Calculated properties

formula; space group; method; cohesive energy of the solid [eV atom⁻¹]
monoclinic disilicon dinitride oxide; Cc; AFQMC; 6.166
orthorhombic strontium peroxide; Cmcm; AFQMC; 4.437